Simulation summary

Q: What does HSE06 give for a pair made of zirconium on the aluminum site and beryllium on the aluminum site in 2H-AlN (charge +1, spin 1/2, about C1 symmetry, nucleus: Al with 4 N at 1.87 to 1.90 Å, 1.89 Å from the atom with the most spin, the higher in isotropic coupling's size of 2 such) (remark: the isotropic part lacks core polarization)?
A: The principal ²⁷Al hyperfine value (smallest in size) is -25.7 MHz, the principal ²⁷Al hyperfine value (middle in size) is -28.5 MHz and the principal ²⁷Al hyperfine value (largest in size) is -29.3 MHz.